Simulation summary

formula & space group & case & method & calculated smallest direct gap [eV] \\
\hline
(0 1 0)-oriented Al$_{4}$As$_{3}$Sb surface & Cm & film thickness 4.1 Å & HSE06@PBE & 2.675 \\
AgHF$_{2}$ (silver bifluoride) & R-3m & (10-10) face, film thickness 8.9 Å & HSE06 & 2.725 \\
(1 1 0)-oriented Na$_{2}$ClF surface & P4/mmm & film thickness 13.3 Å & HSE06 & 6.673 \\
(11-20)-oriented Li$_{2}$CuAlAs$_{2}$ surface & R3m & film thickness 8.3 Å & PW91 & 0.963 \\